{"formula": "Y2Ta3Ge4", "sg": "P21/c", "xc": "r2SCAN", "Fermi-level density of states [per eV per atom]": 0.43}
{"formula": "Ti3RhC", "sg": "Cmcm", "xc": "r2SCAN", "Fermi-level density of states [per eV per atom]": 1.01}
{"formula": "Al1 Ca3 Pd3", "sg": "Cmcm, no. 63", "xc": "r2SCAN", "Fermi-level density of states [per eV per atom]": 0.45}
{"formula": "I1 O6 Rb4", "sg": "R3̄c, no. 167", "xc": "r2SCAN", "Fermi-level density of states [per eV per atom]": 0.59}
{"formula": "Cu2 Sc1 Y2", "sg": "P4/mbm, no. 127", "xc": "r2SCAN", "Fermi-level density of states [per eV per atom]": 0.97}
{"formula": "FePd6Sb", "sg": "P4/mmm", "xc": "r2SCAN", "Fermi-level density of states [per eV per atom]": 0.38}
{"formula": "C1 La6 P2 Se3", "sg": "C2/m, no. 12", "xc": "r2SCAN+rVV10", "Fermi-level density of states [per eV per atom]": 0.35}
{"formula": "CoCrTe4", "sg": "P2/m", "xc": "r2SCAN+rVV10", "Fermi-level density of states [per eV per atom]": 0.50}
{"formula": "Fe1 Sc2 Zr1", "sg": "Imm2, no. 44", "xc": "r2SCAN", "Fermi-level density of states [per eV per atom]": 0.96}
{"formula": "PtSi2", "sg": "Cmce", "xc": "r2SCAN", "Fermi-level density of states [per eV per atom]": 0.23}
{"formula": "RhIr5Al6", "sg": "Cmmm", "xc": "r2SCAN", "Fermi-level density of states [per eV per atom]": 0.23}
{"formula": "Cu2 Sn1", "sg": "Fd3̄m, no. 227", "xc": "r2SCAN", "Fermi-level density of states [per eV per atom]": 0.32}
{"formula": "Y2MgAg4Al3", "sg": "P-4m2", "xc": "r2SCAN", "Fermi-level density of states [per eV per atom]": 0.61}
{"formula": "Ga4 La3 Ni4", "sg": "I4̄3m, no. 217", "xc": "r2SCAN", "Fermi-level density of states [per eV per atom]": 0.57}
{"formula": "Ag1 Al7", "sg": "Fmmm, no. 69", "xc": "r2SCAN", "Fermi-level density of states [per eV per atom]": 0.36}
{"formula": "Bi2 F7 O2", "sg": "C2/m, no. 12", "xc": "r2SCAN+rVV10", "Fermi-level density of states [per eV per atom]": 0.47}
{"formula": "Ba2ScHfS6", "sg": "Fm-3m", "xc": "r2SCAN+rVV10", "Fermi-level density of states [per eV per atom]": 0.39}
{"formula": "Ag4 Al2 Mg3", "sg": "C2/m, no. 12", "xc": "r2SCAN", "Fermi-level density of states [per eV per atom]": 0.22}
{"formula": "Ce1 Sn1 Te4 Tl2", "sg": "P2/m, no. 10", "xc": "r2SCAN+rVV10", "Fermi-level density of states [per eV per atom]": 0.92}
{"formula": "Ag1 C1 Fe1 Y2", "sg": "P4/mmm, no. 123", "xc": "r2SCAN", "Fermi-level density of states [per eV per atom]": 0.39}
{"formula": "Ca1 Nb4 O6", "sg": "P4/mmm, no. 123", "xc": "r2SCAN", "Fermi-level density of states [per eV per atom]": 0.20}
{"formula": "Cu1 P1 Zr1", "sg": "I4/mmm, no. 139", "xc": "r2SCAN", "Fermi-level density of states [per eV per atom]": 0.37}
{"formula": "Hf1 Si1 Zn2", "sg": "P4/mmm, no. 123", "xc": "r2SCAN", "Fermi-level density of states [per eV per atom]": 0.28}
{"formula": "Ca2 In3 Sn1", "sg": "Pmm2, no. 25", "xc": "r2SCAN", "Fermi-level density of states [per eV per atom]": 0.47}